Computed values

Crystal & Symmetry & Method & a [angstrom] & Length of lattice vector c [angstrom] & Crystal density [g/cm3] & ⟨dNN⟩ [angstrom] & Shortest Fe–neighbor distance in the first coordination shell [angstrom] & Largest Fe–ligand distance in the first coordination shell [angstrom] \\
\hline
FeNi₅As & P4/mmm, tetragonal & DFT-PBEsol & 3.571 & 6.410 & 8.617 & 2.372 & 2.467 & 2.525 \\